Calculated properties

LaY2Ge4 (Immm, orthorhombic) by r²SCAN -> heat of formation -0.87 eV/atom
Pd8Se (I4/mmm, tetragonal) by r²SCAN -> compression modulus 171 GPa
AlCrW2O8 (P2/c, monoclinic) by r2SCAN+U -> phonon mean free path at 50% cumulative lattice thermal conductivity at 300 K (BTE, r2SCAN+U) 60.8 nm, four-phonon contribution to the total scattering rate of heat-carrying phonons at 300 K (BTE, r2SCAN+U) 3.2 %
AgCu6VMo5O24 (P1) by r2SCAN+U (remark: the magnetic order is undecided) -> magnetic moment 0.00 μB per atom
CaZnGa (Imm2, orthorhombic) by r²SCAN -> mean atomic volume 20.6 Å^3/atom
Li3Ca2SbO6 (C2/m, monoclinic) by r2SCAN0 -> calculated energy band gap 6.37 eV
AgAlSiTe4 (I-4, tetragonal) by TASK -> calculated offset of the lowest direct gap above the band gap from the TASK meta-GGA 0.53 eV
La2SiO2 (I4/mmm, tetragonal) by r2SCAN+rVV10 -> magnetic moment 0.00 μB per atom
CuInSeS (Cc), carriers: holes, per-atom: 0.05 by r²SCAN -> superconducting critical temperature T_c at a hole concentration of 0.05 per atom in r2SCAN 0.0 K, r2SCAN-based critical temperature for superconductivity in anisotropic theory under p-type doping of 0.05 holes per atom 0.0 K, r2SCAN electron-phonon coupling constant λ at a doping of 0.05 holes per atom 0.116, Allen–Dynes log-average phonon frequency (0.05 holes/atom, r2SCAN) 10.9 meV
ordered In0.25Ga0.75Se (P63mc, hexagonal), (11-20)-oriented surface by r²SCAN -> specific surface energy 0.63 J/m²
Ho2ZnSb4 (P-4m2, tetragonal), (112)-oriented surface by r²SCAN -> specific surface energy 0.72 J/m²
defect chalcopyrite ZnGa2S4 (I-4) by r²SCAN -> density ρ 3.77 g cm⁻³, energy above the convex hull of competing phases -30 meV atom⁻¹, crystal binding energy relative to isolated atoms 3.58 eV/atom; vs measured: density 3.8 g/cm³ (thiogallate)
zinc-blende BeTe by a calculation of effective masses (r2SCAN on HSE06+D3's structure, without spin-orbit coupling) -> absolute VBM offset between spin channels 0.00 eV
Zr2Ir (I4/mcm), (112) surface by r²SCAN -> specific surface energy 2.02 J/m²
TiNb3O6 (R-3) by perturbation theory (r2SCAN+U) -> clamped-ion permittivity ε_∞ used for AMSET transport calculations 9.0
CdNi2TeO6 (R3, rhombohedral) by r2SCAN+U -> largest local moment 1.69 Bohr magnetons, spontaneous magnetization 0.00 T, energetic preference for ferromagnetism over the lowest-lying alternative ordering -29 meV per magnetic atom